GeMo₂O₅ (1 1 0) (#15) was studied in r2SCAN+U, where its surface energy equals 1.3 J/m2.
Within BEEF-vdW, Zr₂₆N₂₇ (#225) (compare: mixture) is found to have a formation energy in BEEF-vdW of -1.649 eV per atom, a spread of the formation energy over BEEF-vdW's ensemble of 0.237 eV per atom, a spread of the energy above the mixture of its competing phases of 9 meV per atom and a share of the ensemble in which it lies below the mixture of its competing phases of 41 %.